Calculated properties

Within r2SCAN+rVV10, a surface O atom (bonded to 2 Si, and to Hf of the adsorbate; 0.6 Å below the adsorbate-free surface's top heavy atom) beside intact adsorbed HfCp(NMe2)3 on dehydrated a-SiO2 surface carrying free OH groups (1.4 per nm²) alongside strained, exposed Si atoms (adsorbed at a surface density of 0.69 × 10¹⁴ per cm²) (remark: one small patch, and a learned potential made the glass; the surface is metastable, as it has a lower form; partly dissociated, with a bond stretched by over 18%) is found to have a shortest bond length O-Si of 1.69 Å, a longest bond length O-Si of 1.99 Å and a bond length O-Hf (to the adsorbate) of 2.04 Å.